Simulation summary

compound	symmetry	theory	result
Cr2Mn3C2	#15	r²SCAN+SOC	magnetic anisotropy constant 0.26 MJ/m³; magnetic anisotropy energy 0.023 meV per magnetic atom; magnetic anisotropy field 1.3 T; magnetic hardness parameter 1.14; bound on the energy product 49 kJ/m³; spin magnetisation 0.50 T
NH4Sb4F13	I-4	DFT (r2SCAN)	field gradient Vzz (N) -0.30 ×10²¹ V/m²; field gradient's asymmetry (N) 0.00; quadrupole coupling size (N) 0.146 MHz; highest NQR line (N) 0.110 MHz; field gradient Vzz (H) 3.09 ×10²¹ V/m²; field gradient's asymmetry (H) 0.01